Calculated properties

[HSE06 on r2SCAN geometries] amorphous-phase Ga₂O₃, Ga atom (neighbours O at 1.93, 1.96, 1.96, 2.01 and 2.23 Å; H at 1.64 Å; nearest metal Ga at 2.90 Å; 1.64 Å from the defect) at interstitial H (charge -1; as H on metal; nearest metals Ga at 1.6 Å, Ga at 2.0 Å, Ga at 2.7 Å, Ga at 2.9 Å and Ga at 2.9 Å) (remark: such values missed their lab check; a learned potential made the glass; usually not the lowest form at this charge): C_Q(⁷¹Ga) = 24.0 MHz, quadrupolar asymmetry = 0.85
[r²SCAN] amorphous indium gallium oxide with an atomic In:Ga ratio of 1:5, Ga atom (bonded to 4 O; 3.03 Å from the defect) at an O vacancy holding two H (charge +2; as one H on metal and a hydroxyl; the missing O was bonded to 1 In and 2 Ga; nearest metals Ga at 1.8 Å, Ga at 1.9 Å, In at 2.3 Å, Ga at 3.1 Å and Ga at 3.3 Å) (remark: such values missed their lab check; a learned potential made the glass; the sign means little, as η is near 1): C_Q(⁷¹Ga) = -18.3 MHz, quadrupolar asymmetry = 0.95